DFT results

Formula, System, Method, Remark, "Zn 1s binding energy shift in the initial-state approximation, relative to the Zn mean in the pristine film [eV]", "ΔE_B(Zn 1s, initial state) with respect to the same site in the defect-free cell [eV]"
reduced-density amorphous InGaZnO₄ (ρ = 5.53 g cm⁻³), "Zn atom (bonded to 4 O; 2.45 Å from the defect) at an O vacancy holding two H (charge +2; as one H on metal and a hydroxyl; the missing O was bonded to 2 In and 1 Zn; nearest metals In at 2.1 Å, In at 2.1 Å, Zn at 2.6 Å, Zn at 3.6 Å and Zn at 3.6 Å)", r2SCAN, "not checked against measurements; a learned potential made the glass; without the cell's charged background, about 0.2 eV higher per unit of positive charge; with the core hole its sign may differ", 0.54, 0.60